First-principles data

Formula  Symmetry  Theory  K_0 [GPa]
Pd3MnS4  P42/m  MACE-MPA-0 (machine-learned potential)  104
AuNiSb  F-43m  GGA-PBEsol  128
Zr4CuAs  P4/mcc  GGA-PBEsol  127
Pt2NiCuAl6  P3m1  EAM (force field)  87
Cs2PdS2  Immm  GGA-PBEsol  34
PdPt3Si4  Pm  r2SCAN meta-GGA  183
Ba5SeS3Te  Cm  PET-OMAD-S (machine-learned potential)  40
Al4Se5S  Cm  r²SCAN+D3(BJ)  39
Pb10TeSSe8  P-1  GFN1-xTB (tight binding)  94
CaMgAgGaSe4  I-4  r2SCAN meta-GGA  47
Cs4HgP2  R-3m  GGA-PBEsol  14
CdHgZnS3  C2  PET-OMAD-S+D3(BJ) (machine-learned potential)  61